{"compound": "bare (110)-oriented NiAl surface", "system": "ordered monolayer of the sulfonic acid C8H18O3S (R-SO3H → RSO3* + ½ H2, R = octyl)", "method": "r2SCAN+rVV10 on rev-vdW-DF2 geometries", "remark": "not checked against measurements; a small difference, which magnifies errors", "reaction energy per added molecule (on going from 3.46 to 4.33 per nm², negative if favourable) [eV]": -2.5}
{"compound": "MgO(100) with each replaced O exchanged for 2 F, 8.5 per nm², starting from the bare surface", "system": "recoil ejection of MgF from the surface, kick along the outward normal to the group MgF as a whole with ligands that it shared with its neighbours, which has 3 Mg-F, 1 Mg-O and 1 F-Mg bonds to the surface and whose Mg is outermost, 1.41 nm² cell at 0 K", "method": "RPBE on r2SCAN geometries", "remark": "not checked against measurements", "frozen-atom removal energy (to take neutral MgF far away with every atom frozen) [eV]": 8.58}
{"compound": "aluminum nitride (AlN)", "system": "P(Al) center, net magnetization 1 μB (q = +1), 0 μB (q = 0), metastable geometry for q = 0", "method": "HSE06 hybrid DFT", "remark": "one charge is never the lowest (negative U); the carrier changes its orbital on the way; one vibration describes it poorly; from an extrapolated curve; such barriers missed their lab check, and real ones can be far lower", "classical capture barrier from the configuration-coordinate curves (electron capture at charge +1) [eV]": 0.01, "classical capture barrier from the configuration-coordinate curves (hole capture at charge 0) [eV]": 0.79}
{"compound": "bilayer Ga2Te3 in the α-In2Se3 structure, fourfold sides facing inward, on the sliding path from AcBbA BcCaB to AcBbA CaAbC stacking", "system": "stacking written from the bottom layer up, anion sites capitalized", "method": "DFT-LDA", "remark": "not checked against measurements; rough, as the gap is nearly or fully closed; a layer's own planes slip at some shifts, so it may keep its form only by symmetry; the LDA lacks long-range dispersion", "interlayer binding energy [meV/Å²]": 10.76}
{"compound": "isolated Rh adatom on Pt(111) at an A step (square microfacet)", "method": "RPBE", "remark": "functionals disagree on its spin", "energy at the step's foot relative to the terrace [eV]": -0.955}
{"compound": "amorphous In-Zn oxide (In:Zn = 1:5)", "system": "O atom (bonded to 4 Zn at 1.92 to 2.18 Å), defect-free, quenched sample 5", "method": "LAK on r2SCAN geometries", "remark": "such values missed their lab check; a learned potential made the glass", "quadrupole coupling C_Q of ¹⁷O [MHz]": 4.77}
{"compound": "single-layer MoS2 with 1 of every 16 top-layer S atoms removed", "system": "etch step O2(g) → O (on 1 Mo and 1 S) + O (on 3 Mo) (O2 breaking its O-O bond), A_cell = 1.40 nm²", "method": "r2SCAN+rVV10", "change in the cell's outward dipole (at the transition state, from the surface before the step) [e Å]": -0.05, "change in the cell's outward dipole (with the products adsorbed, from the surface before the step) [e Å]": -0.06}
{"compound": "c-boron nitride", "system": "B(i) center, total magnetization (μB): 0 for q = +3, 1 for q = +2", "method": "r2SCAN meta-GGA", "remark": "one charge is never the lowest (negative U); one vibration describes it poorly; from an extrapolated curve; such values missed their lab check", "Huang Rhys factor (charge +2, from the geometry of charge +3)": 32}
{"compound": "fluorinated monoclinic HfO2(-111) with 18.3 F per nm², after 4.6 exchanges per nm² of O for 2 F", "system": "one impact of a neutral 25 eV Ar atom, at normal incidence, lateral offsets 0.85 Å from F (2.1 Å down from the top) and 1.61 Å from Hf (2.9 Å down from the top), surface at 0 K, at F_max on the projectile", "method": "r2SCAN+rVV10 on r2SCAN geometries", "remark": "not checked against measurements; one trajectory, not a mean", "potential energy (relative to the slab at rest and the projectile far away) [eV]": 7.03}
{"compound": "amorphous In-Ga oxide (In:Ga = 1:1)", "system": "O atom (bonded to 2 In and 2 Ga; 2.54 Å from the defect) at an O vacancy holding one H (charge +1; as H on metal; the missing O was bonded to 1 In and 2 Ga; nearest metals Ga at 1.9 Å, In at 2.2 Å, Ga at 2.4 Å, Ga at 2.9 Å and Ga at 3.5 Å)", "method": "LAK on r2SCAN geometries", "remark": "such values missed their lab check; a learned potential made the glass", "quadrupole coupling C_Q of ¹⁷O [MHz]": 2.76}
{"compound": "SiOₓ glass (x = 1.5, simulated as Si44O66)", "system": "one NH3 molecule, at one cell's bottleneck, in a ring of 9 Si and 6 O atoms, centred 1.85 Å from the nearest atom of the undisturbed glass, closest contact H to O 1.90 Å", "method": "transition-state theory on r2SCAN+rVV10", "remark": "not checked against measurements; the glass is a bond-switching model; for the intact gas, which may also react with the glass; uncertain by an order of magnitude or more; a real film may be far more permeable", "log10 of the permeability in mol/(m s Pa) (that cell's, dilute gas, 200 °C)": -24.7, "log10 of the permeability in mol/(m s Pa) (that cell's, dilute gas, 400 °C)": -21.8, "log10 of the permeability in mol/(m s Pa) (that cell's, dilute gas, 900 °C)": -18.7}
{"compound": "hydroxylated α-Al2O3(0001), with 15.3 bridging OH per nm²", "system": "O atom (in a molecule with no bond to the surface; bonded to C; one of 2 alike) of intact adsorbed CoCp(CO)2, coverage 0.73 per nm²", "method": "r2SCAN on r2SCAN+rVV10 geometries", "Bader charge of O (ground state) [e]": -1.16, "Bader charge of O (with the core hole, counting its charge) [e]": -0.69, "adsorbate's gain of Bader electrons with the core hole (which overstates the charge transfer)": 0.08}
{"compound": "amorphous GaZnO_x (Ga/Zn = 5/1)", "system": "O atom (of a hydroxyl; neighbours Ga at 1.89 Å (which has 4 O), Ga at 1.90 Å (4 O); H at 0.991 Å; 0.99 Å from the defect) at interstitial H (charge +1; as a hydroxyl; nearest metals Ga at 2.4 Å, Ga at 2.5 Å, Ga at 2.7 Å, Ga at 3.1 Å and Ga at 3.4 Å)", "method": "LAK on r2SCAN geometries", "remark": "such values missed their lab check; a learned potential made the glass; includes a lasting rearrangement of the glass", "quadrupole coupling C_Q of ¹⁷O [MHz]": 6.91, "field-gradient asymmetry η": 0.56}
{"compound": "β-Si3N4(0001) with 6.0 NH2 and 6.0 NH per nm²", "system": "band of the rock of NH2 bonded to Si (mixed with the bend of CH bonded to two C and Ru; 2 modes per cell) at the reacting site after the step N-H* + Ru(EtCp)(dmpd) → N-Ru(EtCp)* + Hdmpd (dmpd = 2,4-dimethylpentadienyl), 1.5 nm² cell", "method": "rev-vdW-DF2", "remark": "not checked against measurements; the product may have lower forms", "infrared intensity (per cell, field normal to the surface) [km/mol]": 36}
{"compound": "a single Re adatom on Hf(0001)", "method": "RPBE", "remark": "the same calculation in r2SCAN+rVV10 missed its lab check on metal adatoms; the slab's magnetism may be an artefact", "adsorption energy from the free atom (negative if bound) [eV]": -5.450}
{"compound": "bare anatase TiO2(101)", "system": "Cl atom (bonded to Ta; 2.4 Å above the adsorbate-free surface's top heavy atom; one of 2 alike) of intact adsorbed TaCl5, coverage 0.86 per nm²", "method": "r2SCAN ΔSCF on r2SCAN+rVV10 geometries", "remark": "its lab check passed, but had no case like this", "core-level Cl 2p3/2 binding energy (from the vacuum level of the adsorbate-free surface, calibrated to one measured line) [eV]": 204.21}
{"compound": "bare Co(0001)", "system": "surface Co atom (bonded to H and 9 Co, and to C of the adsorbate; 0.1 Å above the adsorbate-free surface's top heavy atom) beside intact adsorbed AlMe2Cl, coverage 1.19 per nm²", "method": "r2SCAN+rVV10", "remark": "partly dissociated, with a bond stretched by over 18%; at best metastable, as a reacted form is lower", "bond length Co-H [Å]": 1.84, "shortest bond length Co-Co [Å]": 2.41, "longest bond length Co-Co [Å]": 2.51, "bond length Co-C (to the adsorbate) [Å]": 2.30}
{"compound": "lone Ag adatom on stepped Al(111) at the B step (triangular microfacet)", "method": "RPBE", "remark": "the same calculation in r2SCAN+rVV10 missed its lab check on metal adatoms", "adsorption energy at the step's foot, from the free atom (negative if bound) [eV]": -2.213}
{"compound": "dangling bond on a Ge atom bound to three Si atoms in the vicinity of the unstrained Si0.75Ge0.25(001)–SiO2 interface", "system": "0.5 Å into the Si0.75Ge0.25 from interface 2, total charge 0, reaction: Ge• + HF → Ge-F + H", "method": "r2SCAN meta-GGA", "remark": "one path at one site in one model; the released atom ends up bonded, not free; the products have a lower arrangement; not checked against measurements", "reverse barrier [eV]": 1.28, "reaction energy (final less initial state) [eV]": -0.02}
{"compound": "A-lanthanum oxide", "system": "Fe(La) center, total magnetization (μB): 7 for q = +2, 6 for q = +1", "method": "HISS", "remark": "the host also self-traps holes; such values missed their lab check", "vertical photoionization energy (hole release from charge +2) [eV]": 2.50}
{"compound": "gaseous HfH2F", "system": "name: fluorodihydridohafnium", "method": "G0W0@ωB97X-D3(BJ)//ωB97X-D3(BJ)", "remark": "not checked against measurements; a structure keeps a stray imaginary mode", "binding energy of occupied level 1 (counted from the highest, with levels of like energy grouped) [eV]": 7.8, "binding energy of occupied level 2 (counted from the highest, with levels of like energy grouped) [eV]": 10.6, "binding energy of occupied level 3 (counted from the highest, with levels of like energy grouped) [eV]": 11.8, "binding energy of occupied level 4 (counted from the highest, with levels of like energy grouped) [eV]": 15.3, "binding energy of occupied level 5 (counted from the highest, with levels of like energy grouped) [eV]": 15.8, "binding energy of occupied level 6 (counted from the highest, with levels of like energy grouped) [eV]": 35.5}
{"compound": "the reaction Ru(cymene)(chd)* + O* → Ru(cyclo[C(CH(CH3)2)CHCHC(CH2)CHCH])(chd)* + OH* on Ru(0001) precovered with 5.0 O per nm²", "system": "1.59 nm² cell, chd: 1,3-cyclohexadiene, cymene: p-cymene", "method": "RPBE//rev-vdW-DF2", "remark": "the clean surface's cell may differ in width", "energy of the transition state less that on the clean surface, both relative to the gas [eV]": 0.95}
{"compound": "intermediate of the gas-phase reaction Ru(C2H5)Cp(CO)2 + C6H5OH → Ru(OC6H5)Cp(CO)2 + C2H6", "system": "singlet, in which the incoming O or N is bound to a CO's carbon; second reactant: a molecular model of a phenolic hydroxyl; surface modeled: an oxidised carbon mask, or a resist", "method": "ωB97X-D3(BJ)", "Ru-C distance (bond that the reaction breaks) [Å]": 2.60, "Ru-C Mayer bond order (bond that the reaction breaks)": 0.23, "H-O distance (bond that the reaction breaks) [Å]": 2.36, "H-O Mayer bond order (bond that the reaction breaks)": 0.00, "Ru-O distance (bond that the reaction forms) [Å]": 2.89, "Ru-O Mayer bond order (bond that the reaction forms)": 0.00}
{"compound": "CH3NC(CH3)NCH2 adsorbate on a Ni/Si-terminated NiSi(010) slab (bulk axes b < a < c)", "method": "detailed balance with unit sticking on optB88-vdW//rev-vdW-DF2", "remark": "the same calculation in rev-vdW-DF2 missed its lab check on binding energies", "log10 of the desorption rate constant in s⁻¹ (200 °C)": -19.9, "log10 of the desorption rate constant in s⁻¹ (300 °C)": -13.0, "log10 of the desorption rate constant in s⁻¹ (400 °C)": -8.1}
{"compound": "SiH3CH3* → SiH2CH3* + H* on the Si-terminated NiSi2(111) surface with 5.2 CH2CHCH2/nm² preadsorbed", "system": "slab cell with a surface area of 1.15 nm²", "method": "RPBE//rev-vdW-DF2", "remark": "the layer has a lower arrangement that the search missed; the surface itself rearranges; the search may have missed a lower arrangement of the layer", "energy of the transition state relative to the gas-phase reactant [eV]": 2.32, "energy of the transition state less that on the clean surface, both relative to the gas [eV]": 1.30}
{"compound": "rearranged form of bare C54-TiSi2(001), after adsorbing 0.6 F per nm²", "system": "removal of one surface atom as Ti(g), 1.57 nm² cell", "method": "RPBE//r2SCAN+rVV10", "remark": "not checked against measurements; a rebuilt layer, which a real surface needn't reach; an upper bound", "removal energy (at the easiest site found, with any ligands taken from the surface) [eV]": 6.45}
{"compound": "zincblende SiGe", "space_group": "F-43m", "system": "Cu(Si) center, an ordered alloy, charge -1, atom: Ge with 1 Cu at 2.31 Å and 3 Si at 2.37 to 2.41 Å, 2.3 Å from the defect", "method": "HSE06 ΔSCF on r2SCAN geometries", "remark": "such values missed their lab check; the ground state's spin is unsure; one k-point can split like atoms by about 0.3 eV", "core-level Ge 2p binding-energy shift (relative to the perfect crystal) [eV]": -1.00}
{"compound": "single Sc atom on freestanding 1H-WSe2 monolayer with two adjacent Se column vacancies (four Se atoms missing)", "method": "HSE06+rVV10 on r2SCAN+rVV10 geometries", "remark": "the same calculation in r2SCAN+rVV10 missed its lab check", "binding energy (at its deepest site, against the free atom, positive if bound) [eV]": 5.19, "energy relative to the free atom (at the transition state for passing through) [eV]": -4.20, "energy relative to an adatom on the pristine sheet (at its deepest site) [eV]": -4.01, "energy relative to an adatom on the pristine sheet (at the transition state for passing through) [eV]": -3.02}
{"compound": "Al(C2H5)3 adsorbed on Al-terminated RuAl(100) precovered with 2.5 Me-amd per nm²", "system": "1.61 nm² cell, Me-amd: N,N'-dimethylacetamidinate", "method": "RPBE//rev-vdW-DF2", "remark": "the same calculation in rev-vdW-DF2 missed its lab check on clean surfaces", "adsorption energy (negative if bound) [eV]": 1.91}
{"compound": "protonolysis reaction WCl2I3(g) + HI(g) → WClI4(g) + HCl(g)", "method": "transition-state theory with Eckart tunneling on r2SCAN-D4//ωB97X-D3(BJ)", "remark": "the same calculation in ωB97M-V missed its lab check on rates; strong spin-orbit coupling is left out", "log10 of the rate constant in cm³ molecule⁻¹ s⁻¹ (100 °C, high-pressure limit)": -16.4, "log10 of the rate constant in cm³ molecule⁻¹ s⁻¹ (200 °C, high-pressure limit)": -15.9, "log10 of the rate constant in cm³ molecule⁻¹ s⁻¹ (300 °C, high-pressure limit)": -15.6, "log10 of the rate constant in cm³ molecule⁻¹ s⁻¹ (400 °C, high-pressure limit)": -15.3}
{"compound": "clean Ge(100)-p(2×2) with buckled dimers", "system": "F atom (bonded to C; F-C 1.34 Å; one of 2 alike) of intact adsorbed hexafluorobutadiene, 0.78 nm⁻² coverage", "method": "PBEsol ΔSCF on r2SCAN+rVV10 geometries", "remark": "not checked against measurements", "core-level F 1s binding-energy shift (relative to F bonded to C in gaseous C4F6, F-C 1.35 Å) [eV]": -1.75}
{"compound": "a single Fe adatom at a close-packed step of Ni(100)", "method": "RPBE", "remark": "the same calculation in r2SCAN+rVV10 missed its lab check on barriers", "hopping barrier on the upper terrace [eV]": 0.726, "hopping barrier along the step's foot [eV]": 0.411, "barrier for descending the step by a hop, from its upper edge [eV]": 1.051, "Ehrlich-Schwoebel barrier by a hop (descent saddle less terrace saddle) [eV]": 0.410, "barrier for descending the step by exchange, from its upper edge [eV]": 0.713, "Ehrlich-Schwoebel barrier by exchange (descent saddle less terrace saddle) [eV]": 0.072}